Computed values

the gas-phase ion-pair formation e⁻ + TiHCl3 → TiCl3⁺ + H⁻ + e⁻ was studied in B2GP-PLYP-D3(BJ)//ωB97X-D3(BJ) (remark: not checked against measurements), where its 0 K thermochemical threshold energy equals 10.41 eV.
Within PBE0-D3(BJ)//ωB97X-D3(BJ), the gas-phase dissociative ionization e⁻ + SeH(SiMe3) → Se(SiMe3)⁺ + H + 2 e⁻ (remark: not checked against measurements) is found to have a 0 K thermochemical threshold energy of 11.57 eV.
the gas-phase dissociative ionization e⁻ + SiH3(NEtMe) → SiH3 + NEtMe⁺ (rearranged) + 2 e⁻ was studied in PBE0-D3(BJ)//ωB97X-D3(BJ) (remark: not checked against measurements), where its 0 K thermochemical threshold energy equals 8.85 eV.
Within r2SCAN-D4//ωB97X-D3(BJ), the gas-phase dissociative ionization e⁻ + SiHEt2 → SiHEt + C2H5⁺ + 2 e⁻ (remark: not checked against measurements) is found to have a 0 K thermochemical threshold energy of 10.90 eV.
the gas-phase dissociative electron attachment e⁻ + disilazane → NSi2H6⁻ + H was studied in r2SCAN-D4//ωB97X-D3(BJ) (remark: not checked against measurements), where its 0 K thermochemical threshold energy equals 1.57 eV.
Within ωB97M-V//ωB97X-D3(BJ), the gas-phase dissociative electron attachment e⁻ + ZnBr → Zn + Br⁻ (remark: not checked against measurements) is found to have a 0 K thermochemical threshold energy of -1.68 eV.
Within ωB97M-V//ωB97X-D3(BJ), the ionizing collision of an electron with a free POBr<sub>2</sub> molecule producing PBr<sub>2</sub> + O⁺ + 2e (remark: not checked against measurements) is found to have a 0 K thermochemical threshold energy of 18.60 eV.
the gas-phase electron-impact dissociative ionization e + PO(OH) → PO⁺ + OH + 2e was studied in CCSD(T)//ωB97X-D3(BJ) (remark: not checked against measurements), where its 0 K thermochemical threshold energy equals 13.07 eV.
the gas-phase dissociative electron attachment e⁻ + GaMe2(CH2tBu) → GaMe2⁻ + CH2tBu was studied in ωB97M-V//ωB97X-D3(BJ) (remark: not checked against measurements), where its 0 K thermochemical threshold energy equals 2.15 eV.
Within r2SCAN-D4//ωB97X-D3(BJ), the Pb⁺ + F + 2e⁻ channel of gas-phase PbF electron ionization (remark: not checked against measurements) is found to have a 0 K thermochemical threshold energy of 11.29 eV.
Within ωB97M-V//ωB97X-D3(BJ), the reaction Mo(CO)(NH<sub>3</sub>)(g) + e⁻ → Mo(CO)⁻(g) + NH<sub>3</sub>⁺(g) + e⁻ (remark: not checked against measurements; a ground state's spin is unsure; spin-contaminated) is found to have a 0 K thermochemical threshold energy of 10.36 eV.
the gas-phase dissociative ionization e⁻ + GeH2MeCl → GeH2Me + Cl⁺ + 2 e⁻ was studied in B2GP-PLYP-D3(BJ)//ωB97X-D3(BJ) (remark: not checked against measurements), where its 0 K thermochemical threshold energy equals 17.11 eV.
the gas-phase dissociative electron attachment e⁻ + MgCl(NHtBu) → Mg(NHtBu) + Cl⁻ was studied in B2GP-PLYP-D3(BJ)//ωB97X-D3(BJ) (remark: not checked against measurements), where its 0 K thermochemical threshold energy equals 1.30 eV.
the gas-phase dissociative ionization e⁻ + ZnMe(vinyl) → Zn(vinyl) + CH3⁺ + 2 e⁻ was studied in r2SCAN-D4//ωB97X-D3(BJ) (remark: not checked against measurements), where its 0 K thermochemical threshold energy equals 13.12 eV.
the process Ga(O<sub>2</sub>CH)<sub>3</sub>(g) + e⁻ → Ga(O<sub>2</sub>CH)<sub>2</sub>(g) + O<sub>2</sub>CH⁺(g, rearranged) + 2e⁻ was studied in PBE0-D3(BJ)//ωB97X-D3(BJ) (remark: not checked against measurements), where its 0 K thermochemical threshold energy equals 12.02 eV.
the dissociative attachment process e + SiF(OSiH<sub>3</sub>) → F + Si(OSiH<sub>3</sub>)⁻ in the gas phase was studied in B2GP-PLYP-D3(BJ)//ωB97X-D3(BJ) (remark: not checked against measurements), where its 0 K thermochemical threshold energy equals 5.81 eV.